r2SCAN predicts that tetragonal Tl2PbTa2O7 in I4/mmm has an average Bader volume of Tl of 27.3 Å³, an average Bader volume of Pb of 18.8 Å³, an average Bader volume of Ta of 9.0 Å³ and an average Bader volume of O of 13.2 Å³.
r2SCAN predicts that Zr4Nb2Au3C3 in C2/c has an average Bader volume of Zr of 13.2 Å³, an average Bader volume of Nb of 13.5 Å³, an average Bader volume of Au of 25.1 Å³ and an average Bader volume of C of 13.4 Å³.